r²SCAN+U run on Co₂NiBaF₈ (P1̄) finished: mean Bader charge (Ba) = 1.74 e, mean Bader charge (Ni) = 1.51 e, mean Bader charge (Co) = 1.53 e, mean Bader charge (F) = -0.79 e
DFT (r2SCAN) run on silver vanadium phosphorus oxide (C2/m) finished: mean Bader charge (Ag) = 0.75 e, mean Bader charge (V) = 2.30 e, mean Bader charge (P) = 3.88 e, mean Bader charge (O) = -1.28 e
DFT (r2SCAN) run on V2FePd (P4/mmm) finished: mean Bader charge (V) = 0.87 e, mean Bader charge (Fe) = -0.85 e, mean Bader charge (Pd) = -0.89 e
r²SCAN+rVV10 run on ZnNa₂K₂As₂ (R3̄m) finished: mean Bader charge (K) = 0.74 e, mean Bader charge (Na) = 0.81 e, mean Bader charge (Zn) = 0.02 e, mean Bader charge (As) = -1.56 e
r²SCAN+rVV10 run on AuAsTe₄ (C2/m) finished: mean Bader charge (Au) = -0.28 e, mean Bader charge (As) = 0.03 e, mean Bader charge (Te) = 0.06 e
r²SCAN+U run on Cu₂MnZr₈P₁₂O₄₈ (P1̄) finished: mean Bader charge (Cu) = 0.74 e, mean Bader charge (Mn) = 1.63 e, mean Bader charge (Zr) = 2.82 e, mean Bader charge (P) = 3.91 e, mean Bader charge (O) = -1.51 e
DFT (r2SCAN) run on Al₆CuPdBa₂ (R3̄m) finished: mean Bader charge (Ba) = 1.16 e, mean Bader charge (Pd) = -3.56 e, mean Bader charge (Cu) = -1.34 e, mean Bader charge (Al) = 0.43 e
DFT (r2SCAN) run on Sn₂CuPtLa (I4̄m2) finished: mean Bader charge (La) = 1.58 e, mean Bader charge (Pt) = -1.26 e, mean Bader charge (Cu) = -0.21 e, mean Bader charge (Sn) = -0.05 e
DFT (r2SCAN) run on Pd₅HfGe (P4/mmm) finished: mean Bader charge (Hf) = 1.87 e, mean Bader charge (Pd) = -0.46 e, mean Bader charge (Ge) = 0.42 e
r²SCAN+rVV10 run on C20H16Cd2N10O16 (P-1) finished: mean Bader charge (Cd) = 1.42 e, mean Bader charge (C) = 0.58 e, mean Bader charge (O) = -0.88 e, mean Bader charge (N) = -0.46 e, mean Bader charge (H) = 0.27 e
DFT (r2SCAN) run on AlGaSr (P6̄m2) finished: mean Bader charge (Sr) = 1.37 e, mean Bader charge (Ga) = -1.98 e, mean Bader charge (Al) = 0.61 e
r²SCAN+rVV10 run on Ba4AlBi4 (P42/nmc) finished: mean Bader charge (Ba) = 1.28 e, mean Bader charge (Al) = 1.20 e, mean Bader charge (Bi) = -1.58 e
DFT (r2SCAN) run on BiOsSe (P21/c) finished: mean Bader charge (Bi) = 0.47 e, mean Bader charge (Os) = -0.08 e, mean Bader charge (Se) = -0.38 e
DFT (r2SCAN) run on Ag₆AsF₁₂ (R3̄) finished: mean Bader charge (Ag) = 0.88 e, mean Bader charge (As) = 3.24 e, mean Bader charge (F) = -0.71 e
r²SCAN+rVV10 run on Tl4Br3Cl (P2/c) finished: mean Bader charge (Tl) = 0.68 e, mean Bader charge (Br) = -0.67 e, mean Bader charge (Cl) = -0.73 e
DFT (r2SCAN) run on Fe₃Mn (I4/mmm) finished: mean Bader charge (Mn) = 0.34 e, mean Bader charge (Fe) = -0.11 e